r²SCAN run on an As vacancy with added O near the interface of Al2O3 on Ga-terminated GaAs(001), 1.7 Å into the GaAs from interface 1, the upper cation-terminated (001) face of GaAs against Al2O3 (remark: one site in one model; shallow levels aren't counted) finished: stable charge with the Fermi level at the VBM of GaAs = 1 e, stable charge with the Fermi level at the CBM of GaAs = -1 e
r²SCAN run on P vacancy near the pseudomorphic In0.5Ga0.5P/GaAs(001) interface, 0.7 Å from interface 1 on the In0.5Ga0.5P side, at a site with 3 Ga and 1 In nearest neighbours (remark: one site in one model; shallow levels aren't counted) finished: stable charge with the Fermi level at the VBM of GaAs = 1 e, stable charge with the Fermi level at the CBM of GaAs = -1 e